1. Pd2AuF11 in Ibam, 197Au Mössbauer spectrum: r2SCAN+rVV10 Au Mössbauer ΔEQ -2.97 mm/s, EFG tensor eigenvalue Vzz for Au -27.2 ×10²¹ V/m², (Vxx − Vyy)/Vzz at the Au site 0.44